First-principles data

At the r2SCAN+rVV10 level, BaY5Bi6 in C2/m shows a mean Bader charge on barium atoms of 1.22 e, a mean Bader charge on yttrium atoms of 1.70 e and a mean Bader charge on bismuth atoms of -1.62 e.
At the r²SCAN level, La7In3N2 in Cmmm shows a mean Bader charge on lanthanum atoms of 1.21 e, a mean Bader charge on indium atoms of -1.59 e and a mean Bader charge on nitrogen atoms of -1.85 e.
At the r²SCAN level, Sr2Ni3IrSb4 in P-4m2 shows a mean Bader charge on strontium atoms of 1.40 e, a mean Bader charge on nickel atoms of -0.33 e, a mean Bader charge on iridium atoms of -1.06 e and a mean Bader charge on antimony atoms of -0.18 e.
At the r²SCAN level, Y2AuO4 in I4/mmm shows a mean Bader charge on yttrium atoms of 2.24 e, a mean Bader charge on gold atoms of 0.75 e and a mean Bader charge on oxygen atoms of -1.31 e.
At the r²SCAN level, Y3Mg3IrPd2 in P-62m shows a mean Bader charge on yttrium atoms of 1.60 e, a mean Bader charge on magnesium atoms of 1.40 e, a mean Bader charge on iridium atoms of -3.86 e and a mean Bader charge on palladium atoms of -2.58 e.
At the r2SCAN+rVV10 level, NbMoS₄ in No. 6 shows a mean Bader charge on niobium atoms of 1.74 e, a mean Bader charge on molybdenum atoms of 1.31 e and a mean Bader charge on sulfur atoms of -0.76 e.
At the r²SCAN level, Nb₃Te₄ in No. 12 shows a mean Bader charge on niobium atoms of 1.05 e and a mean Bader charge on tellurium atoms of -0.79 e.
At the r²SCAN level, Mn₄CoRu in No. 65 shows a mean Bader charge on manganese atoms of 0.27 e, a mean Bader charge on cobalt atoms of -0.26 e and a mean Bader charge on ruthenium atoms of -0.83 e.
At the r2SCAN+U level, MgMnF₄ in No. 8 shows a mean Bader charge on magnesium atoms of 1.80 e, a mean Bader charge on manganese atoms of 1.66 e and a mean Bader charge on fluorine atoms of -0.87 e.
According to r²SCAN, Ti₆As₂O in No. 12 has a mean Bader charge on titanium atoms of 0.90 e, a mean Bader charge on arsenic atoms of -1.95 e and a mean Bader charge on oxygen atoms of -1.49 e.
At the r²SCAN level, PtSb₂ in No. 58 shows a mean Bader charge on platinum atoms of -0.90 e and a mean Bader charge on antimony atoms of 0.45 e.
According to r²SCAN, Pd5CdP in P4/mmm has a mean Bader charge on palladium atoms of -0.13 e, a mean Bader charge on cadmium atoms of 0.54 e and a mean Bader charge on phosphorus atoms of 0.09 e.
At the r²SCAN level, BaPd₅Bi₂ in No. 71 shows a mean Bader charge on barium atoms of 1.29 e, a mean Bader charge on palladium atoms of -0.37 e and a mean Bader charge on bismuth atoms of 0.28 e.
At the r²SCAN level, CoPd₂Pt₅ in No. 139 shows a mean Bader charge on cobalt atoms of 0.81 e, a mean Bader charge on palladium atoms of 0.09 e and a mean Bader charge on platinum atoms of -0.20 e.
According to r²SCAN, SrZr₄N₆ in No. 63 has a mean Bader charge on strontium atoms of 1.49 e, a mean Bader charge on zirconium atoms of 2.31 e and a mean Bader charge on nitrogen atoms of -1.79 e.
According to r²SCAN, CaRh₂Sn in No. 225 has a mean Bader charge on calcium atoms of 1.26 e, a mean Bader charge on rhodium atoms of -0.80 e and a mean Bader charge on tin atoms of 0.34 e.